Simulation summary

amorphous indium gallium zinc oxide with an atomic ratio of In:Ga:Zn = 2:1:3, Zn atom (bonded to 5 O at 2.04 to 2.16 Å), defect-free, quenched sample 6
functional: r2SCAN
remark: such values missed their lab check; a learned potential made the glass
quadrupole coupling C_Q of ⁶⁷Zn: 17.3 MHz
field-gradient asymmetry η: 0.67

indium zinc oxide (amorphous, 1 In per 2 Zn), Zn atom (bonded to 4 O; 3.35 Å from the defect) at an O vacancy (charge +2; the missing O was bonded to 1 In and 3 Zn; nearest metals Zn at 2.0 Å, Zn at 2.1 Å, Zn at 2.5 Å, In at 2.8 Å and In at 2.9 Å)
functional: r2SCAN
remark: such values missed their lab check; a learned potential made the glass; includes a lasting rearrangement of the glass
quadrupole coupling C_Q of ⁶⁷Zn: 12.8 MHz
field-gradient asymmetry η: 0.77

gallium zinc oxide (amorphous, 1 Ga per 2 Zn), Zn atom (bonded to 4 O; 3.66 Å from the defect) at an O vacancy (charge 0; the missing O was bonded to 1 Ga and 2 Zn; nearest metals Ga at 1.5 Å, Zn at 1.5 Å, Zn at 1.9 Å, Ga at 3.0 Å and Zn at 3.3 Å)
functional: HSE06 on r²SCAN geometries
remark: such values missed their lab check; a learned potential made the glass
quadrupole coupling C_Q of ⁶⁷Zn: 21.9 MHz

indium zinc oxide (amorphous, 1 In per 5 Zn), Zn atom (bonded to 4 O; 3.82 Å from the defect) at an O vacancy (charge 0; the missing O was bonded to 2 In and 2 Zn; nearest metals In at 1.2 Å, Zn at 2.0 Å, In at 2.5 Å, Zn at 2.7 Å and Zn at 3.6 Å)
functional: LAK on r²SCAN geometries
remark: such values missed their lab check; a learned potential made the glass
quadrupole coupling C_Q of ⁶⁷Zn: 13.0 MHz

gallium zinc oxide (amorphous, 1 Ga per 1 Zn), Zn atom (bonded to 4 O; 3.40 Å from the defect) at an O vacancy (charge +2; the missing O was bonded to 2 Ga and 1 Zn; nearest metals Ga at 1.9 Å, Zn at 2.0 Å, Ga at 2.7 Å, Ga at 3.3 Å and Zn at 3.4 Å)
functional: r2SCAN
remark: such values missed their lab check; a learned potential made the glass
quadrupole coupling C_Q of ⁶⁷Zn: -22.5 MHz
field-gradient asymmetry η: 0.40

indium zinc oxide (amorphous, 1 In per 3 Zn), Zn atom (bonded to 4 O; 3.38 Å from the defect) (the lower in coupling of 2 such) at interstitial H (charge -1; as H on metal; nearest metals Zn at 1.7 Å, Zn at 1.8 Å, Zn at 2.4 Å, Zn at 3.0 Å and Zn at 3.3 Å)
functional: r2SCAN
remark: such values missed their lab check; a learned potential made the glass; it may ionize in a larger cell; usually not the lowest form at this charge
quadrupole coupling C_Q of ⁶⁷Zn: 28.4 MHz
field-gradient asymmetry η: 0.62

gallium zinc oxide (amorphous, 1 Ga per 5 Zn), Zn atom (bonded to 4 O; 2.80 Å from the defect) at interstitial H (charge -1; as H on metal; nearest metals Zn at 1.6 Å, Zn at 1.7 Å, Zn at 2.8 Å, Zn at 3.1 Å and Zn at 3.2 Å)
functional: HSE06 on r²SCAN geometries
remark: such values missed their lab check; a learned potential made the glass; usually not the lowest form at this charge; includes a lasting rearrangement of the glass
quadrupole coupling C_Q of ⁶⁷Zn: 28.0 MHz

amorphous indium gallium zinc oxide with an atomic ratio of In:Ga:Zn = 5:1:6, Zn atom (bonded to 4 O; 3.54 Å from the defect) at an O vacancy with one H 3.7 Å away (charge -1; as H on metal; the missing O was bonded to 2 In and 2 Zn; the metals nearest to the vacant site are Zn at 1.8 Å, In at 2.0 Å, Zn at 2.3 Å, In at 2.7 Å and In at 3.4 Å)
functional: LAK on r²SCAN geometries
remark: such values missed their lab check; a learned potential made the glass; it may ionize in a larger cell; metals trap two of the electrons, and in HSE06 such forms are almost never as stable as charge +1
quadrupole coupling C_Q of ⁶⁷Zn: 13.6 MHz

amorphous Ga-Zn oxide (Ga:Zn = 2:1), Zn atom (bonded to 5 O at 1.96 to 2.23 Å), defect-free, quenched sample 3
functional: r2SCAN
remark: such values missed their lab check; a learned potential made the glass
quadrupole coupling C_Q of ⁶⁷Zn: 23.4 MHz
field-gradient asymmetry η: 0.62